First-principles data

[r2SCAN-L] CdAl2Te2Se2 in C2 (remark: doubtful): harmonic mean of the directional hole effective masses = 0.442 m_0
[MACE-MPA-0 (machine-learned potential)] LaRhPt in Imma: enthalpy of formation = -0.93 eV atom⁻¹
[r2SCAN+D3(BJ)-ATM] AuRb3CsICl2 in Pm, No. 6: cell volume per atom = 42.0 Å3/atom
[WC] Al3In2As3P2 in R3m, No. 160, -1% biaxial strain in the (0001) plane: theoretical minimum direct band gap = 1.405 eV
[DFT (PBEsol)] Sc4Se4TeS in C2/m, No. 12: electron effective mass = 0.40 m_0
[optB88-vdW] Ti3ZrSi4 in Pm, No. 6: enthalpy of formation = -0.72 eV atom⁻¹
[DFT (PBEsol)] PbHgSn2Se4 in C2/m: enthalpy of formation = -0.37 eV atom⁻¹
[DFT (r2SCAN)] BaCu2GeS4 in P3121, -0.8% biaxial strain in the (0001) plane: static ε_r = 10.3
[DFT (PBEsol)] Al2CaTe4 in Cccm, No. 66: electron effective mass = 0.28 m_0
[PET-OMAD-S (machine-learned potential)] TiRhGa in P63/mmc: minimum optical phonon frequency ω_min at the Γ point (imaginary modes negative) = -66.02 1/cm
[DFT (PBEsol)] In4NAs3 in Amm2, No. 38, on the lattice of In4NP3: minimum optical phonon frequency ω_min at the Γ point (imaginary modes negative) = 18.47 1/cm
[r2SCAN+D3(BJ)] ZnAsI in Cmcm: ρ_calc = 5.067 g/cm³, avg. NN distance r_NN = 2.498 angstrom, length of lattice vector a = 4.265 angstrom, unit-cell parameter b = 21.02 angstrom, c = 3.906 angstrom, average distance from the As site to its 4 nearest neighbors = 2.471 angstrom